## Y3ScTe8 (C2)
r2SCAN results
average distance between Sc and its 8 nearest neighbours: 3.122 angstrom
average distance between Y and its 8 nearest neighbours: 3.188 angstrom